First-principles data

| compound | system | theory | remark | log10 of the uptake rate on H-covered Ru over that on SiOCH (250 °C) | log10 of the uptake rate on H-covered Ru over that on SiOCH (350 °C) |
|---|---|---|---|---|---|
| Ru(0001), with a full layer of H in fcc hollows versus methylated amorphous SiO2 (a model of SiOCH), with 2.8 Si-CH3 and 1.4 OH per nm² | initial uptake of bis(ethylcyclopentadienyl)ruthenium after the inhibitor (dimethylamino)trimethylsilane (100 Pa; a layer with a one-molecule gap in each cell wherever it stays, which leaves SiOCH with none), precursor at 10 Pa | transition-state theory on optB88-vdW//r²SCAN+rVV10 (no better than guessing on published processes) | r2SCAN+rVV10 missed its lab check on sticking probabilities; first steps on ideal surfaces, not a film's selectivity; one patch of a glass that a learned potential made; the slab may have a lower form; this approach missed its lab check on selectivity; uptake on H-covered Ru may be too high; uptake on SiOCH may be too high | 2.8 | 1.6 |